{"compound": "MgCdAgInS₄", "space_group": "Cm, monoclinic", "system": "strained +3.6% in shear between [001] and [010]", "method": "PET-MAD-S 1.6 (machine-learned potential)", "energy difference ΔE with respect to the unstrained lattice [meV/atom]": 1.334, "shear stress τ [GPa]": 0.515}
{"compound": "intermetallic Fe₅PdNi₆", "space_group": "Cmmm, orthorhombic", "system": "uniaxially strained by -4.5% along [100], zero transverse strain", "method": "MACE-MPA-0 (machine-learned potential)", "energy difference ΔE with respect to the unstrained lattice [meV/atom]": 19.23, "uniaxial stress σ (positive in tension) [GPa]": -12.06}
{"compound": "Au₂ZnSiSe₄", "space_group": "Pmn2₁, orthorhombic", "system": "-1% axial strain in the [001] direction", "method": "PBEsol", "energy difference ΔE with respect to the unstrained lattice [meV/atom]": 0.404, "uniaxial stress σ (positive in tension) [GPa]": -0.519}
{"compound": "orthorhombic copper cadmium germanium sulfide", "system": "-0.8% axial strain in the [001] direction", "method": "PET-OMAD-S (machine-learned potential)", "energy difference ΔE with respect to the unstrained lattice [meV/atom]": 0.451, "uniaxial stress σ (positive in tension) [GPa]": -0.921}